First-principles data

## HgZnSeTe (R3m, rhombohedral), under uniaxial strain of -1% in the [0001] direction
Stillinger-Weber (force field) results
E_strain: 0.603 meV/atom
stress along the uniaxial loading direction (positive for tension): -0.675 GPa

## tetragonal yttrium oxide chloride, +1.5% (110) biaxial strain
PBE results
E_strain: 2.916 meV/atom
mean biaxial stress (tension positive): 1.881 GPa

## HgZnTe2 (R3m), +2% biaxial strain in the (11-20) plane, other dimensions held
PET-OMat-S+D3(BJ) (machine-learned potential) results
E_strain: 7.651 meV/atom
mean biaxial stress (tension positive): 1.839 GPa

## Rb₂K₃Cl₅ (C2/m, monoclinic), biaxially strained by +2.4% in the (010) plane, cell otherwise fixed
SevenNet-0 (machine-learned potential) results
E_strain: 3.886 meV/atom
mean biaxial stress (tension positive): 0.800 GPa

## Au₂Cu₂In₃Sn (Pmm2, orthorhombic), biaxially strained by +1% in the (001) plane, cell otherwise fixed
SevenNet-0 (machine-learned potential) results
E_strain: 1.592 meV/atom
mean biaxial stress (tension positive): 1.226 GPa

## BaSrTi₂O₆ (BST 50/50) (Imm2, orthorhombic), +1.5% (001) biaxial strain
MACE-MPA-0 (machine-learned potential) results
E_strain: 5.669 meV/atom
mean biaxial stress (tension positive): 4.552 GPa

## CdZn₄S₅ (R3m, rhombohedral), +4.5% shear deformation between [0001] and [11̄00]
PET-MAD-S 1.6 (machine-learned potential) results
E_strain: 2.852 meV/atom
stress in shear: 1.000 GPa

## Mg3CdS4 (P-43m), -1.5% biaxial strain in the (111) plane
SevenNet-l3i5 (machine-learned potential) results
E_strain: 3.139 meV/atom
mean biaxial stress (tension positive): -1.429 GPa